Calculated properties

crystal; symmetry; system; functional; remark; result
an O vacancy with 2 N in place of 2 O beside it near the interface of amorphous Al2O3 on monolayer MoS2; -; 1.5 Å into the amorphous Al2O3 from interface 1; HSE06+D3(BJ); "one site in one model; includes a wider rearrangement of the stack; a lower structure may be missing; not checked against measurements"; passivation reaction energy (negative if exothermic) exchanging atoms with N2 molecules and O2 molecules (Fermi level at mid-gap of monolayer MoS2) 9.28 eV
pair of identically oriented GaS monolayers undergoing interlayer slip from AbbA BccB to AbbA CaaC stacking; -; at -2% biaxial strain, sites lettered from the bottom, anions in capitals; r2SCAN+rVV10; "not checked against measurements; the shear stress is rough"; ideal interlayer shear strength 274 MPa
monoclinic ZrO2; P21/c; C on O's site next to Mg on Zr's site, charge -1, spin 1/2, on the O site with 3 Zr at a mean 2.09 Å, about C1 symmetry, nucleus: O with 1 C at 1.40 Å, 1 Mg at 2.05 Å and 2 Zr at 2.12 to 2.53 Å, 1.4 Å from the atom with the most spin; HSE06; this charge is never the stable one; "principal component of A(¹⁷O) with the smallest absolute value 6.56 MHz; principal component of A(¹⁷O) with the second-largest magnitude 8.65 MHz; principal component of A(¹⁷O) with the largest absolute value -60.8 MHz; core contribution to the ¹⁷O Fermi contact term 19.0 MHz"
amorphous In-Ga oxide (In:Ga = 2:1); -; Ga atom (bonded to 5 O at 1.88 to 2.11 Å), defect-free, quenched sample 6; r2SCAN; "such values missed their lab check; a learned potential made the glass"; "C_Q(⁷¹Ga) -19.3 MHz; η (EFG) 0.44"
(101) surface of α-cristobalite SiO2 with 4.9 Q³ silanols/nm²; -; "band of the Si-O stretch of OH bonded to Si (mixed with the bend of OH bonded to Si; motion of the slab's own bonds; 5 modes per cell) at the reacting site before the step O-H* + Hf(MeCp)2Me(OMe) → O-Hf(MeCp)2(OMe)* + CH4, 1.6 nm² cell"; PBEsol; such values missed their lab check in r2SCAN+rVV10; intensity-weighted mean harmonic frequency 905 cm⁻¹
Nb segregated at the Σ3 (112)[1-10] symmetric tilt grain boundary in fcc Ir; -; one solute atom per 0.72 nm²; RPBE; only its sign in r2SCAN was checked against measurements; Rice-Wang ΔW_sep per solute, no solute migration to a better surface site after cleavage (< 0 embrittling) 0.04 eV
uncovered β-Ga2O3 (010) surface; -; ordered monolayer of the amine C8H19N (R-NH2 → RNH2*, R = octyl), 1.46 molecules per nm², 1 per cell; optB88-vdW on rev-vdW-DF2 geometries; "this kind of calculation missed its lab check; such changes were mostly too negative"; coating-induced work function change Δφ from the vacuum level shift under flat-band conditions -1.15 eV
amorphous In-Ga oxide (In:Ga = 1:2); -; "O atom (bonded to 3 Ga; to 1 In and 2 Ga without the defect; 3.50 Å from the defect) at an O vacancy holding two H (charge +2; as one H on metal and a hydroxyl; the missing O was bonded to 2 In and 1 Ga; nearest metals Ga at 1.9 Å, In at 2.3 Å, In at 2.4 Å, In at 3.4 Å and Ga at 3.5 Å)"; r2SCAN; "not checked against measurements; a learned potential made the glass; includes a lasting rearrangement of the glass; without the cell's charged background, about 0.2 eV higher per unit of positive charge; with the core hole its sign may differ"; "initial-state ΔBE(O 1s) vs. the O mean in the defect-free film 0.37 eV; initial-state O 1s core-level binding energy shift relative to the same atom in the defect-free structure 0.39 eV"